Calculated properties

According to ωB97M-V//ωB97X-D3(BJ), the gas-phase dissociation CuCl(NCMe) → CuCl + MeCN (NCMe: acetonitrile) (remark: not checked against measurements) has a bond strength (BDE, 0 K) of 1.69 eV.
According to DFT-HSE06, a Si dangling bond (backed by two C and one N) near the interface of nitrided SiO2 on 4H-SiC(11-20) (0.6 Å into the 4H-SiC from interface 2, total charge 0, reaction: Si• + HF → Si-F + H) (remark: one path at one site in one model; not checked against measurements) has an activation energy of the forward reaction of 0.78 eV, an activation energy of the reverse reaction of 1.66 eV and a reaction energy of -0.88 eV.
At the PBEsol ΔSCF on r2SCAN+rVV10 geometries level, a C atom (bonded to 3 H and N; one of 2 alike) of intact adsorbed 1,3-dimethylimidazol-2-ylidene on clean Ru(0001) surface (at a coverage of 0.99/nm²) (remark: not checked against measurements) shows a core-level C 1s binding-energy shift (relative to C bonded to 3 H and N in gaseous IMe, after adding the adsorbate-free surface's work function) of -0.71 eV.
According to DFT-r2SCAN, Se substituting for O (Se_{O}) in monoclinic HfO₂ (space group P2₁/c, No. 14) (4e site, 3 Hf + 1 O neighbors, mean distance 2.19 Å) has a nearest-neighbour Se–Hf distance, charge state 0 of 2.44 angstrom, a Δr(Se) from the lattice site, q = 0 of 0.82 angstrom, a nearest-neighbour Se–Hf distance, charge state -2 of 2.42 angstrom and a Δr(Se) from the lattice site, q = -2 of 1.16 angstrom.
According to PBEsol (partly with r2SCAN force constants) + T-matrix and Boltzmann transport, a Ta interstitial defect (Taᵢ) in cubic BAs (space group F4̄3m, No. 216) (q = +1, without phonon-carrier scattering) (remark: the same calculation in r2SCAN missed its lab check on dopants that give free carriers; from a small supercell, whose images affect the defect strongly) has a phononic thermal conductivity at 300 K with 1 × 10¹⁷ defects per cubic centimeter of 1200 W/m·K, a lattice thermal conductivity (LTC) with 1 × 10^18 defects/cm^3 at T = 300 K of 860 W/m·K, a κ_lat(300 K) at a defect concentration of 1×10¹⁹ cm⁻³ of 275 W/m·K and a lattice thermal conductivity κL (300 K, 1e20 defects/cm³) of 67.8 W/m·K.
At the r2SCAN+rVV10 level, Pd adatom on freestanding pristine 1H-WSe₂ monolayer, biaxially stretched by 2% (remark: not checked against measurements) shows a permeation barrier across the sheet, referenced to the landing site of 2.87 eV.
According to RPBE on rescaled r2SCAN geometries, interstitial H paired with Ru substituting for Al in Al (space group Fm3̄m, No. 225) (108-atom host supercell, defects separated by 1.72 Å, no host atom adjacent to both, 3 aluminum atoms next to the hydrogen) (remark: not checked against measurements; takes r2SCAN's k-mesh correction, which is too large for this functional) has a pair binding energy (positive when binding is favorable) of -0.042 eV.
According to CCSD(T)//PBE0-D3(BJ), the gas-phase reaction TaCl5(thf) → TaCl5 + THF (thf: tetrahydrofuran) (remark: not checked against measurements) has a bond dissociation enthalpy (BDE) at 298 K of 109.1 kJ/mol.
At the DFT (LDA) level, polar Pca2₁ HfO₂ containing Al on 6.25% of cation sites together with compensating O-site vacancies on 1.56% of O sites ((111) epitaxial film, biaxial strain of +1%, alloy modelled by one Hf₃₀Al₂O₆₃ SQS, spatially uniform switching by oxygen transit through the metal planes, via Pbcm) (remark: the same calculation in r2SCAN+rVV10 missed its lab check; real films switch at far lower fields) shows an Ec,int from the path's maximum slope, forward direction of 18.9 MV/cm and an Ec,int from the path's maximum slope, backward direction of 19.0 MV/cm.
At the RPBE//rev-vdW-DF2 level, CF2O adsorbed on Rh(111) (remark: the same calculation in rev-vdW-DF2 missed its lab check) shows an Ead (negative = bound) of 0.31 eV and a formation energy referenced to gas-phase H₂O, CH₄, HF and H₂ of 3.30 eV.
According to LAK on r2SCAN geometries, an H atom (neighbours Zn at 1.75 Å (which has 4 O), In at 2.23 Å (5 O); nearest O at 2.20 and 2.45 Å) with the most spin in its sphere at interstitial H (charge 0; as H on metal; nearest metals Zn at 1.7 Å, In at 2.2 Å, In at 2.8 Å, In at 3.0 Å and Ga at 3.2 Å) in amorphous indium gallium zinc oxide with an atomic ratio of In:Ga:Zn = 10:1:1 (remark: a learned potential made the glass; the structure isn't a minimum in HSE06; this form is never the stable one in HSE06) has a one-third of the trace of the ¹H hyperfine tensor of 782 MHz, a ¹H hyperfine coupling tensor principal component (smallest in magnitude) of 779 MHz, an A_mid(¹H) (hyperfine principal value of intermediate magnitude) of 780 MHz and a largest-magnitude principal value of the ¹H hyperfine tensor of 786 MHz.
According to DFT-HSE06, polar orthorhombic (Pca21) Hf0.5Zr0.5O2 with La on 12.5% of the cation sites, Si on 6.25% of the cation sites and compensating vacancies on 3.12% of the O sites (stress-free, one quasi-random Hf13Zr13La4Si2O62 cell, single domain, axis 1 the long one and 3 along the polarization as counted from fluorite) (remark: not checked against measurements; the polar phase is strongly distorted; functionals disagree widely) has a piezoelectric charge coefficient (d33) of 4.4 pm/V and a substrate-clamped piezoelectric response d33,f along c of 1.70 pm/V.